crystal, theory, remark, ΔE (surface-bond-breaking vs lowest-energy intact configuration) [eV]
Mg_3 on bare wz-ZnO(10-10), r2SCAN+rVV10, "this method missed its lab check; reactions weren't searched for, so a lower one may exist", -1.40
W 3-atom cluster supported on TiN(111) with a complete NH layer occupying the next layer of N sites, r2SCAN+rVV10, "an idealized termination; this method missed its lab check; reactions weren't searched for, so a lower one may exist", -4.00